Computed values

Within DFT (PBEsol), Sn2CSi (C2) is found to have an average distance from the C site to its 4 nearest neighbors of 1.999 Å.